Calculations on BaEuRu2Ir2Ge4 (No. 21) with DFT (PBEsol) yield an energy of mixing from BaRuIrGe2 and EuRuIrGe2 in the I-4m2 structure of 24.07 meV/atom, a Poisson's ratio (Hill average) of 0.239, a longitudinal speed of sound in a polycrystal of 4.306 km/s, a transverse speed of sound in a polycrystal of 2.520 km/s and an elastic Debye temperature of 312.3 K.